Relaxed structures from a DFT study of interstitial Na at the Te core of the Frank partial of interstitial type in CdTe (F-43m)

They can include metastable forms and reference structures, such as a clean host or a free molecule. Learned potentials proposed many of the starting structures, and made any amorphous part.

The defect in the dipole's cell (Cd312NaTe312, charge -3), relaxed in r2SCAN:
625
Lattice="24.1519 -24.6526 0.0031 23.9229 24.6526 -0.1369 0 0 18.5481" pbc="T T T"
Te 22.608 -0.462 -0.057
Cd 41.643 2.269 -0.084
Te 33.54 3.319 -0.073
Cd 28.028 4.217 -0.055
Cd 35.844 5.05 -0.072
Te 19.861 7.134 -0.058
Te 28.036 7.08 -0.09
Cd 22.581 8.001 -0.076
Te 22.664 10.858 -0.096
Cd 17.405 12.182 -0.072
Cd 25.443 -22.225 0.013
Cd 27.935 -18.441 -0.001
Te 27.929 -15.623 -0.017
Cd 30.632 -14.793 0.008
Cd 22.633 -14.663 -0.022
Te 30.627 -11.972 -0.024
Te 22.627 -11.832 -0.03
Cd 33.398 -11.367 -0.04
Cd 25.299 -10.858 -0.027
Te 33.352 -8.513 -0.038
Te 25.328 -8.02 -0.034
Cd 36.131 -7.967 -0.025
Cd 28.036 -7.123 -0.032
Te 36.074 -5.093 0.017
Te 28.092 -4.274 -0.033
Cd 14.552 -3.564 0.029
Cd 30.837 -3.441 -0.029
Cd 22.61 -3.318 -0.041
Te 14.33 -0.757 -0.008
Te 30.853 -0.554 0.003
Cd 25.327 0.446 -0.037
Cd 33.577 0.35 -0.015
Te 3.918 1.437 0.037
Te 17.011 3.336 0.022
Te 25.305 3.302 -0.05
Cd 19.732 4.245 -0.029
Te 11.846 8.593 -0.02
Cd 14.69 8.759 -0.009
Te 14.632 11.636 -0.042
Cd 16.91 0.327 0.051
Cd 11.805 5.85 0.321
Cd 37.717 1.985 1.057
Te 10.701 -1.973 1.828
Cd 40.462 -1.376 2.028
Te 43.086 -2.346 2.125
Cd 8.031 -1.256 2.129
Te 8.115 1.554 2.112
Cd 39.949 5.759 2.147
Cd 15.944 -7.595 2.237
Te 40.224 -5.815 2.184
Cd 42.97 -5.154 2.173
Te 16.031 -4.753 2.18
Cd 10.729 -4.705 2.228
Te 40.318 1.408 2.214
Cd 5.431 2.392 2.233
Cd 45.531 2.39 2.162
Te 12.863 4.187 2.229
Cd 32.134 4.277 2.242
Te 37.391 4.516 2.227
Te 23.959 7.072 2.242
Te 32.091 7.183 2.204
Cd 26.661 8.004 2.23
Cd 34.548 8.669 2.15
Te 26.713 10.858 2.208
Te 18.647 11.084 2.246
Te 34.677 11.514 2.17
Cd 21.372 11.866 2.228
Cd 29.376 11.877 2.193
Te 21.406 14.706 2.202
Te 29.419 14.73 2.179
Cd 24.096 15.603 2.192
Cd 32.002 15.926 2.177
Cd 16.069 16.019 2.217
Te 24.103 18.437 2.173
Cd 26.756 19.425 2.18
Cd 24.128 23.233 2.171
Te 24.246 -23.249 2.339
Te 21.397 -19.448 2.301
Cd 24.023 -18.43 2.308
Te 16.002 -16.076 2.299
Te 31.935 -15.802 2.303
Te 23.964 -15.605 2.298
Cd 18.592 -14.899 2.289
Cd 26.628 -14.648 2.302
Te 34.679 -12.372 2.303
Te 18.633 -12.066 2.278
Cd 13.282 -11.783 2.311
Te 26.628 -11.819 2.292
Cd 29.336 -10.955 2.294
Cd 21.249 -10.929 2.284
Te 37.417 -9.064 2.29
Te 13.418 -8.951 2.317
Te 21.29 -8.085 2.279
Te 29.357 -8.119 2.287
Cd 32.109 -7.372 2.274
Cd 23.962 -7.086 2.283
Te 8.143 -5.91 2.305
Te 32.138 -4.506 2.29
Te 24.007 -4.24 2.274
Cd 18.546 -3.39 2.289
Cd 26.719 -3.328 2.285
Te 2.845 -2.392 2.34
Te 34.88 -0.901 2.345
Te 18.544 -0.514 2.266
Te 26.742 -0.474 2.281
Cd 29.47 0.42 2.319
Cd 21.223 0.467 2.264
Te 21.163 3.331 2.284
Te 29.438 3.29 2.264
Cd 23.896 4.215 2.271
Cd 15.637 4.581 2.27
Te 5.082 5.203 2.284
Cd 7.766 6.025 2.33
Te 15.849 7.518 2.287
Cd 18.589 8.221 2.263
Cd 13.335 12.725 2.277
Cd 34.925 -3.834 2.353
Cd 10.549 9.448 2.368
Cd 13.07 -0.459 2.52
Cd 37.028 0.011 4.026
Te 39.023 -2.056 4.355
Cd 38.895 -4.846 4.502
Cd 44.364 -1.422 4.45
Te 12.067 1.36 4.525
Te 44.272 1.386 4.461
Cd 9.434 2.286 4.535
Te 41.384 5.075 4.475
Te 28.041 7.083 4.55
Te 35.953 7.906 4.471
Cd 30.713 8.104 4.525
Cd 38.482 9.253 4.486
Te 22.683 10.867 4.543
Te 30.749 10.979 4.512
Cd 25.372 11.802 4.529
Cd 33.286 12.304 4.492
Te 25.425 14.65 4.509
Te 17.365 14.996 4.536
Cd 20.105 15.701 4.519
Cd 28.085 15.661 4.5
Te 20.115 18.522 4.49
Te 28.115 18.504 4.487
Cd 22.796 19.408 4.488
Te 22.839 22.237 4.468
Cd 25.616 -22.25 4.599
Te 25.329 -19.427 4.609
Cd 20.07 -18.522 4.615
Cd 27.975 -18.467 4.611
Te 19.995 -15.71 4.61
Te 27.936 -15.643 4.609
Cd 30.638 -14.809 4.609
Cd 22.626 -14.656 4.609
Te 14.691 -12.56 4.62
Te 30.626 -11.983 4.607
Te 22.618 -11.826 4.607
Cd 17.239 -11.251 4.602
Cd 33.382 -11.316 4.608
Cd 25.292 -10.854 4.605
Te 9.489 -9.51 4.628
Te 33.347 -8.477 4.604
Te 17.324 -8.408 4.584
Cd 12.017 -8.149 4.632
Te 25.326 -8.016 4.603
Cd 36.134 -7.961 4.615
Cd 19.911 -7.184 4.6
Cd 28.035 -7.119 4.604
Te 12.101 -5.324 4.637
Cd 6.802 -5.014 4.618
Te 19.958 -4.326 4.589
Te 28.091 -4.271 4.607
Cd 14.712 -4.134 4.58
Cd 30.837 -3.444 4.61
Cd 22.63 -3.314 4.595
Te 6.889 -2.177 4.614
Cd 4.179 -1.363 4.616
Te 14.874 -1.309 4.594
Te 30.852 -0.556 4.645
Te 22.64 -0.459 4.582
Cd 17.165 0.432 4.591
Cd 25.354 0.448 4.602
Cd 33.577 0.35 4.628
Te 4.128 1.456 4.584
Cd 41.619 2.275 4.555
Te 25.321 3.305 4.584
Te 33.539 3.319 4.567
Te 16.963 3.367 4.589
Cd 19.696 4.247 4.586
Cd 28.041 4.221 4.582
Cd 35.841 5.05 4.569
Te 9.105 5.084 4.602
Cd 11.978 5.406 4.615
Te 19.876 7.136 4.574
Cd 22.593 8.007 4.563
Te 11.845 8.288 4.606
Cd 14.639 8.736 4.593
Te 14.597 11.608 4.594
Cd 17.372 12.159 4.559
Te 36.075 -5.087 4.658
Na 10.27 -1.246 4.668
Cd 37.708 1.985 5.678
Cd 12.921 -0.466 6.508
Cd 40.457 -1.377 6.672
Cd 45.548 2.389 6.75
Te 40.221 -5.818 6.821
Cd 42.967 -5.155 6.811
Te 43.081 -2.347 6.767
Cd 39.944 5.76 6.789
Te 32.091 7.183 6.845
Cd 34.548 8.667 6.795
Te 26.719 10.866 6.849
Te 34.676 11.512 6.814
Cd 29.382 11.89 6.83
Te 21.406 14.706 6.836
Te 29.43 14.744 6.82
Cd 24.096 15.603 6.825
Cd 32.014 15.949 6.8
Te 24.108 18.438 6.804
Cd 26.761 19.422 6.794
Cd 24.137 23.233 6.761
Te 24.265 -23.249 6.873
Te 21.398 -19.449 6.926
Cd 24.023 -18.431 6.909
Te 15.999 -16.074 6.947
Te 31.938 -15.809 6.913
Te 23.963 -15.605 6.921
Cd 18.59 -14.899 6.928
Cd 26.627 -14.647 6.913
Te 34.68 -12.389 6.908
Te 18.631 -12.066 6.931
Cd 13.284 -11.797 6.934
Te 26.626 -11.817 6.921
Cd 29.334 -10.954 6.917
Cd 21.247 -10.93 6.928
Te 37.415 -9.07 6.928
Te 13.425 -8.964 6.937
Te 21.288 -8.085 6.924
Te 29.356 -8.117 6.922
Cd 32.108 -7.368 6.931
Cd 23.961 -7.085 6.921
Te 8.165 -5.877 6.936
Te 16.087 -4.809 6.945
Te 32.139 -4.502 6.934
Te 24.007 -4.237 6.921
Cd 18.587 -3.394 6.907
Cd 26.719 -3.326 6.926
Te 2.857 -2.392 6.897
Te 18.603 -0.513 6.896
Te 26.741 -0.471 6.933
Cd 21.278 0.476 6.912
Te 40.305 1.407 6.855
Cd 5.402 2.395 6.934
Te 21.178 3.337 6.888
Te 29.438 3.291 6.906
Cd 23.909 4.223 6.897
Cd 32.134 4.277 6.884
Te 37.39 4.511 6.866
Cd 15.633 4.574 6.887
Te 5.093 5.207 6.931
Cd 7.783 6.018 6.885
Te 23.964 7.079 6.885
Te 15.849 7.509 6.897
Cd 26.667 8.011 6.868
Cd 18.59 8.218 6.883
Cd 10.558 9.428 6.857
Te 18.644 11.081 6.874
Cd 21.37 11.865 6.857
Cd 13.334 12.719 6.916
Cd 16.066 16.016 6.853
Cd 15.971 -7.651 6.952
Cd 10.732 -4.611 7.003
Cd 34.927 -3.827 6.993
Te 34.889 -0.893 6.986
Cd 29.469 0.421 6.96
Te 8.093 1.541 6.977
Te 12.871 4.135 6.975
Cd 8.019 -1.267 7.086
Te 10.708 -1.89 7.606
Cd 37.024 0.018 8.688
Te 14.653 -0.933 8.835
Cd 11.875 5.767 8.943
Te 39.014 -2.062 8.994
Cd 38.892 -4.853 9.141
Cd 44.39 -1.424 9.076
Te 44.306 1.386 9.068
Te 41.395 5.069 9.105
Te 35.957 7.905 9.113
Cd 38.478 9.271 9.131
Te 30.75 10.985 9.15
Cd 33.282 12.319 9.131
Te 25.403 14.634 9.149
Cd 28.063 15.627 9.141
Te 20.125 18.529 9.125
Te 28.058 18.465 9.125
Cd 22.807 19.419 9.121
Te 22.873 22.248 9.086
Cd 25.463 -22.231 9.203
Te 25.29 -19.409 9.237
Cd 20.076 -18.517 9.244
Cd 27.932 -18.441 9.218
Te 19.996 -15.705 9.249
Te 27.928 -15.624 9.232
Cd 30.633 -14.797 9.204
Cd 22.63 -14.661 9.239
Te 30.625 -11.976 9.232
Te 22.622 -11.83 9.245
Cd 33.396 -11.37 9.242
Cd 25.294 -10.855 9.238
Te 33.349 -8.516 9.24
Te 25.323 -8.016 9.241
Cd 19.923 -7.172 9.248
Cd 28.032 -7.12 9.239
Te 19.953 -4.313 9.245
Te 28.089 -4.271 9.247
Cd 14.63 -3.817 9.153
Cd 30.834 -3.439 9.25
Cd 22.629 -3.315 9.244
Cd 17.175 0.436 9.178
Te 3.946 1.432 9.168
Cd 41.652 2.27 9.171
Te 25.31 3.307 9.225
Te 33.54 3.319 9.208
Te 17.039 3.367 9.17
Cd 28.033 4.222 9.221
Cd 19.776 4.261 9.208
Cd 35.846 5.046 9.211
Te 19.866 7.144 9.211
Te 28.039 7.085 9.189
Cd 22.589 8.009 9.203
Cd 30.711 8.108 9.164
Te 11.851 8.527 9.233
Cd 14.688 8.746 9.195
Te 22.667 10.865 9.182
Te 14.626 11.621 9.23
Cd 25.36 11.788 9.168
Cd 17.399 12.173 9.191
Te 17.374 15.007 9.173
Cd 20.116 15.708 9.155
Te 14.673 -12.541 9.27
Cd 17.24 -11.278 9.268
Te 9.485 -9.495 9.261
Te 17.351 -8.434 9.282
Cd 12.053 -8.223 9.279
Cd 36.129 -7.969 9.252
Te 12.211 -5.397 9.283
Cd 6.758 -5.134 9.257
Te 36.072 -5.096 9.294
Te 6.657 -2.311 9.286
Cd 4.007 -1.382 9.265
Te 30.85 -0.552 9.287
Te 22.627 -0.458 9.254
Cd 33.576 0.35 9.267
Cd 25.346 0.451 9.255
Te 9.085 5.228 9.263
Cd 9.208 2.459 9.422
Cd 37.731 1.979 10.346
Te 11.811 2.015 10.943
Cd 40.465 -1.376 11.296
Cd 13.472 -0.461 11.266
Cd 42.967 -5.155 11.444
Te 43.09 -2.347 11.388
Cd 45.514 2.387 11.396
Te 12.975 4.519 11.394
Cd 39.958 5.756 11.419
Cd 34.549 8.68 11.431
Te 24.09 18.428 11.445
Cd 26.745 19.411 11.448
Cd 24.095 23.236 11.428
Te 24.229 -23.246 11.531
Cd 26.623 -14.643 11.547
Cd 29.334 -10.954 11.549
Te 40.222 -5.825 11.458
Te 15.985 -4.657 11.512
Te 10.791 -1.739 11.515
Te 18.484 -0.502 11.549
Te 40.342 1.409 11.479
Te 7.681 1.452 11.541
Cd 5.05 2.432 11.541
Te 21.156 3.328 11.549
Te 29.435 3.292 11.542
Cd 23.895 4.213 11.543
Cd 32.132 4.28 11.521
Cd 15.917 4.524 11.517
Te 37.399 4.515 11.505
Cd 7.692 6.117 11.536
Te 23.955 7.071 11.522
Te 32.093 7.188 11.482
Te 15.791 7.457 11.542
Cd 26.66 8.008 11.507
Cd 18.56 8.188 11.527
Te 26.719 10.863 11.486
Te 18.617 11.051 11.517
Te 34.678 11.527 11.45
Cd 21.347 11.846 11.5
Cd 29.382 11.895 11.469
Cd 13.329 12.707 11.547
Te 21.389 14.689 11.477
Te 29.443 14.751 11.456
Cd 24.078 15.592 11.467
Cd 16.062 16.009 11.491
Cd 32.03 15.967 11.45
Te 21.386 -19.451 11.562
Te 29.174 -19.41 11.555
Cd 24.008 -18.427 11.557
Te 16.011 -16.079 11.576
Te 31.9 -15.739 11.557
Te 23.961 -15.603 11.558
Cd 18.599 -14.897 11.578
Te 34.68 -12.417 11.57
Te 18.64 -12.064 11.593
Cd 13.284 -11.769 11.599
Te 26.627 -11.815 11.555
Cd 21.255 -10.927 11.566
Te 37.412 -9.082 11.564
Te 13.428 -8.931 11.621
Te 21.292 -8.082 11.572
Te 29.357 -8.118 11.555
Cd 15.93 -7.515 11.551
Cd 32.11 -7.373 11.552
Cd 23.966 -7.086 11.565
Te 8.194 -5.854 11.574
Cd 10.776 -4.59 11.563
Te 32.138 -4.507 11.566
Te 24.004 -4.238 11.568
Cd 34.926 -3.835 11.628
Cd 18.55 -3.387 11.554
Cd 26.717 -3.329 11.567
Te 2.806 -2.404 11.592
Cd 7.985 -1.331 11.554
Te 34.882 -0.903 11.624
Te 26.734 -0.474 11.58
Cd 29.463 0.422 11.601
Cd 21.191 0.462 11.555
Cd 10.537 9.392 11.608
Cd 37.029 0.009 13.308
Te 39.032 -2.056 13.628
Cd 44.35 -1.418 13.719
Te 44.298 1.392 13.728
Te 41.389 5.071 13.749
Te 35.959 7.91 13.745
Te 22.825 22.238 13.734
Cd 38.898 -4.845 13.775
Cd 14.63 -3.795 13.849
Te 14.487 -0.951 13.813
Cd 41.642 2.272 13.823
Te 33.542 3.321 13.841
Cd 35.847 5.052 13.844
Te 28.038 7.082 13.824
Cd 22.574 7.998 13.838
Cd 30.709 8.111 13.799
Cd 38.491 9.255 13.76
Te 22.664 10.855 13.817
Te 30.752 10.989 13.786
Cd 25.357 11.787 13.802
Cd 17.349 12.13 13.834
Cd 33.284 12.333 13.767
Te 25.407 14.634 13.783
Te 17.348 14.969 13.81
Cd 28.069 15.631 13.775
Cd 20.087 15.688 13.792
Te 20.104 18.512 13.762
Te 28.08 18.471 13.762
Cd 22.784 19.406 13.76
Cd 25.405 -22.239 13.88
Te 25.276 -19.413 13.881
Cd 20.075 -18.529 13.889
Cd 27.913 -18.433 13.882
Te 20.01 -15.718 13.887
Te 27.905 -15.616 13.878
Cd 30.597 -14.772 13.873
Cd 22.639 -14.66 13.883
Te 14.706 -12.555 13.893
Te 30.622 -11.954 13.875
Te 22.631 -11.83 13.883
Cd 33.391 -11.334 13.872
Cd 17.23 -11.188 13.893
Cd 25.303 -10.86 13.88
Te 9.497 -9.478 13.906
Te 33.352 -8.49 13.873
Te 17.297 -8.338 13.897
Cd 12.017 -8.084 13.918
Te 25.334 -8.022 13.879
Cd 36.136 -7.965 13.887
Cd 19.903 -7.161 13.883
Cd 28.042 -7.125 13.878
Te 12.114 -5.248 13.948
Cd 6.78 -5.109 13.903
Te 36.079 -5.091 13.93
Te 19.922 -4.302 13.885
Te 28.094 -4.276 13.883
Cd 30.838 -3.444 13.885
Cd 22.604 -3.313 13.88
Te 6.768 -2.287 13.902
Cd 4.103 -1.396 13.894
Te 30.852 -0.556 13.92
Te 22.579 -0.457 13.886
Cd 17.054 0.368 13.889
Cd 25.308 0.443 13.887
Cd 33.575 0.353 13.901
Te 3.882 1.419 13.883
Cd 8.807 2.313 13.933
Te 16.985 3.34 13.895
Te 25.303 3.3 13.864
Cd 19.74 4.243 13.874
Cd 28.028 4.218 13.858
Te 8.88 5.13 13.879
Cd 11.68 5.336 13.886
Te 19.846 7.129 13.851
Te 11.808 8.224 13.876
Cd 14.609 8.689 13.871
Te 14.574 11.558 13.867
Te 11.594 1.867 14.048
Cd 11.407 -1.007 14.113
Cd 37.728 1.982 14.956
Cd 40.464 -1.376 15.946
Te 43.09 -2.344 16.047
Cd 24.089 23.236 16.044
Te 40.223 -5.821 16.094
Cd 42.968 -5.153 16.086
Te 40.328 1.409 16.126
Cd 45.511 2.386 16.059
Te 37.397 4.51 16.138
Cd 39.953 5.758 16.065
Te 32.093 7.186 16.115
Cd 26.656 8.004 16.141
Cd 34.548 8.677 16.062
Cd 10.531 9.403 16.136
Te 26.717 10.859 16.119
Te 34.68 11.524 16.079
Cd 21.351 11.848 16.134
Cd 29.379 11.891 16.104
Te 21.389 14.69 16.108
Te 29.438 14.746 16.093
Cd 24.078 15.592 16.098
Cd 16.065 16.013 16.127
Cd 32.022 15.968 16.088
Te 24.087 18.428 16.077
Cd 26.743 19.407 16.076
Te 24.225 -23.246 16.226
Te 21.387 -19.452 16.21
Te 29.179 -19.4 16.207
Cd 24.007 -18.426 16.206
Te 16.008 -16.077 16.218
Te 31.896 -15.723 16.197
Te 23.964 -15.602 16.206
Cd 18.598 -14.899 16.196
Cd 26.627 -14.645 16.213
Te 34.682 -12.406 16.176
Te 18.642 -12.065 16.187
Cd 13.289 -11.778 16.193
Te 26.63 -11.816 16.202
Cd 29.338 -10.956 16.204
Cd 21.256 -10.926 16.2
Te 37.414 -9.078 16.2
Te 13.448 -8.943 16.186
Te 21.292 -8.082 16.193
Te 29.361 -8.119 16.199
Cd 15.912 -7.443 16.219
Cd 32.113 -7.372 16.198
Cd 23.965 -7.088 16.193
Te 8.187 -5.858 16.229
Te 15.93 -4.59 16.242
Te 32.142 -4.506 16.204
Te 24.002 -4.241 16.19
Cd 18.512 -3.373 16.197
Cd 26.715 -3.331 16.198
Te 2.797 -2.408 16.184
Te 18.431 -0.495 16.241
Te 26.732 -0.476 16.198
Cd 29.461 0.42 16.23
Cd 21.139 0.451 16.2
Cd 5.052 2.444 16.227
Te 21.148 3.321 16.193
Te 29.434 3.29 16.177
Cd 23.886 4.207 16.18
Cd 32.131 4.278 16.154
Cd 7.697 6.136 16.219
Te 23.952 7.066 16.154
Te 15.802 7.479 16.196
Cd 18.569 8.196 16.176
Te 18.621 11.058 16.152
Cd 13.332 12.711 16.192
Cd 10.73 -4.495 16.325
Cd 34.928 -3.83 16.263
Cd 8.064 -1.418 16.258
Te 34.889 -0.897 16.254
Te 7.64 1.391 16.258
Cd 15.863 4.54 16.269
Te 12.933 4.63 16.427
Te 10.787 -1.701 16.649
Te 11.991 2.051 16.953
Cd 37.025 0.015 17.952
Cd 9.348 2.469 18.201
Te 39.018 -2.059 18.267
Cd 38.894 -4.85 18.413
Cd 44.389 -1.423 18.365
Te 44.299 1.387 18.387
Te 41.394 5.068 18.387
Te 35.957 7.908 18.377
Cd 30.708 8.104 18.433
Cd 38.479 9.274 18.395
Te 30.748 10.98 18.421
Cd 25.356 11.783 18.436
Cd 33.282 12.314 18.4
Te 25.396 14.628 18.417
Te 17.378 15.014 18.447
Cd 28.056 15.622 18.407
Cd 20.12 15.712 18.43
Te 20.126 18.532 18.4
Te 28.045 18.456 18.401
Cd 22.808 19.421 18.401
Te 22.872 22.25 18.389
Te 25.289 -19.403 18.527
Cd 20.076 -18.52 18.532
Te 19.999 -15.709 18.52
Te 14.674 -12.538 18.527
Cd 17.233 -11.255 18.501
Te 9.487 -9.504 18.54
Te 17.338 -8.411 18.472
Cd 12.05 -8.218 18.512
Cd 19.914 -7.162 18.51
Te 12.255 -5.407 18.516
Cd 6.742 -5.127 18.538
Te 19.934 -4.308 18.502
Te 6.619 -2.315 18.512
Cd 3.987 -1.376 18.516
Te 9.051 5.231 18.5
